* monoclinic HfO2 (P21/c), Zr on Hf's site next to interstitial Cu, charge +1, atom: Cu with 4 O at 1.91 to 2.44 Å, 2 Hf at 2.57 to 2.68 Å and 1 Zr at 2.70 Å, part of the defect: r2SCAN ΔSCF (remark: such values missed their lab check, which had only other elements) Cu 2p core-level binding energy shift relative to substitutional Cu on the Hf site in charge state -3 3.24 eV, initial-state term of ΔE_B(Cu 2p) (reference: Cu on the Hf site, defect charge -3) 3.61 eV, final-state contribution to the Cu 2p core-level shift relative to Cu on the Hf site in charge state -3 -0.37 eV